C$_{4}$MoTi$_{2}$Zr$_{2}$ (space group No. 8), -1.5% biaxial strain in the (001) plane; DFT (PBEsol); volume 12.0 Å³/atom
ordered Mg$_{1.5}$Cd$_{0.5}$Ag (space group No. 123); DFT (r2SCAN); volume 18.8 Å³/atom
AuTePSe (space group R3m); hybrid DFT (HSE06); theoretical smallest direct gap 0.293 eV
HgGaSSe (space group P63mc), on the lattice of InGaSSe; BEEF-vdW; density of states within about 0.2 eV of the Fermi level 0.754 states/eV per atom
Lu$_{3}$PtRh$_{2}$ (space group No. 123); r2SCAN+SOC; energy of formation -1.13 eV/atom
Ru2CuAl4 (space group I4/mmm); DFT (PBEsol); bulk modulus 140 GPa
ordered LiHf$_{0.5}$Zr$_{1.5}$N$_{3}$ (space group No. 8), at 6 GPa; hybrid DFT (HSE06); theoretical smallest direct gap 2.857 eV
Fe$_{3}$Pt$_{2}$ (space group No. 139); r2SCAN+rVV10 (remark: doubtful: it includes the strain energy of another functional's geometry); energy of formation -0.17 eV/atom
ordered In$_{0.4}$Al$_{0.6}$As$_{0.2}$P$_{0.8}$ (space group No. 160), -0.8% biaxial strain in the (0001) plane; DFT (r2SCAN); theoretical band gap 1.06 eV
Al$_{3}$Co$_{2}$Cu$_{3}$ (space group No. 47); PBEsol+DMFT; largest lasting moment of a d shell in the paramagnet 0.325 μB; largest instantaneous moment of a d shell 1.377 μB; mass enhancement of the quasiparticles 1.556
diindium selenide (space group No. 42), on the lattice of In2Te; DFT (r2SCAN); mean distance to the nearest neighbour 2.974 Å; mean distance from the Se site to its 6 nearest neighbours 3.052 Å
B82 InNi$_{2}$; rSCAN (remark: doubtful: it includes the strain energy of another functional's geometry); energy of formation -0.02 eV/atom
AgAl$_{5}$Co (space group No. 160), on the lattice of CoCuAl5; DFT (PBEsol); net moment 0.06 μB/atom
Ca$_{2}$Co$_{2}$NSi (space group No. 71), -0.5% biaxial strain in the (010) plane; MACE-MPA-0 (machine-learned potential); energy relative to the unstrained cell 0.351 meV/atom; mean in-plane stress, positive in tension -0.709 GPa
Hf4PtGa (space group I422); DFT (PBEsol); density of states within about 0.2 eV of the Fermi level 0.983 states/eV per atom
Al$_{5}$Co$_{4}$Cu (space group No. 166); DFT (LDA); density of states within about 0.2 eV of the Fermi level 0.537 states/eV per atom
Nb$_{4}$Ni$_{3}$ (space group No. 191), on the lattice of Nb4Au3; DFT (r2SCAN); theoretical band gap 0.00 eV
CoIn$_{2}$Sc$_{3}$ (space group No. 123); DFT (PBEsol); net moment 0.02 μB/atom
Zr2Au4Cd3 (space group P-3m1); DFT (PBEsol); volume 18.8 Å³/atom
Al$_{3}$MnSi$_{2}$Zr$_{3}$ (space group No. 189); LDA (VWN); density of states within about 0.2 eV of the Fermi level 0.490 states/eV per atom
Ag$_{6}$MgTa (space group No. 123), on the lattice of MgTaPd6; EAM (force field); elastic constant C44 83.74 GPa; Poisson's ratio (Hill average) 0.397; longitudinal speed of sound in a polycrystal 4.400 km/s; transverse speed of sound in a polycrystal 1.819 km/s; elastic Debye temperature 243.1 K
CrSe$_{4}$Zn$_{2}$ (space group No. 111); hybrid DFT (HSE06); largest spin moment on one atom 2.505 μB
PbSiC2 (space group Pmm2), at 1.5 GPa; r2SCAN+rVV10; volume 15.2 Å³/atom
Mo8Ni (space group I4/mmm), on the lattice of V8Ni; DFT (r2SCAN); mean distance to the nearest neighbour 2.528 Å; mean distance from the Mo site to its first shell of neighbours 2.674 Å
Al$_{5}$CuSe$_{8}$ (space group No. 216); DFT (r2SCAN); volume 20.9 Å³/atom
Al$_{6}$Ga$_{2}$Mn (space group No. 189); WC; energy of formation -0.08 eV/atom
As$_{8}$AuPt$_{3}$ (space group No. 148); PET-MAD-S 1.6 (machine-learned potential); energy of formation -0.45 eV/atom
Cu$_{3}$Rh (space group No. 194); DFT (r2SCAN); density of states within about 0.2 eV of the Fermi level 0.766 states/eV per atom
C$_{14}$H$_{24}$Ge$_{2}$ (space group No. 12); HSE06+D3; theoretical smallest direct gap 5.813 eV
Na2FeH4 (space group I4/mmm); DFT (LDA) (remark: doubtful); net moment 0.15 μB/atom
CH$_{3}$F (space group No. 14), at 2 GPa; TASK (remark: doubtful: the cells may differ in a second way, such as a distortion that only some of them made, so their differences needn't come from the stated change); hole mass (harmonic mean over directions) 2.183 m_e
GaMn$_{2}$Ta (space group No. 225); r2SCAN+rVV10; net moment 1.22 μB/atom